DFT results

Compound & Case & Method & Remark & log₁₀[k(200 °C)/s⁻¹] & log₁₀[k(300 °C)/s⁻¹] & log₁₀[k(400 °C)/s⁻¹] \\
\hline
outward diffusion of B at the Cu(110) surface & 1.8 B atoms/nm², from its most stable site up to 2.15 Å deep to that on the surface & rev-vdW-DF2 + harmonic transition-state theory & not checked against measurements; a host atom moved far off its site; the saddle leads to a state with a displaced host atom & 10.4 & 10.9 & 11.2 \\